{"compound": "C₁₅H₂₆O₃S", "space_group": "P1", "method": "GW (G0W0@HSE06)", "calculated direct band gap [eV]": 7.576}
{"compound": "HP1-silicon(IV) sulfide", "method": "HSE06+D3", "calculated direct band gap [eV]": 4.528, "hole effective mass (harmonic mean over directions) [m0]": 1.563}
{"compound": "Pt₂K₂RbCsTe₄", "space_group": "C2", "method": "HSE06 hybrid DFT", "calculated direct band gap [eV]": 2.148}
{"compound": "InGaPAs", "space_group": "Pm", "method": "r2SCAN meta-GGA", "calculated direct band gap [eV]": 0.707}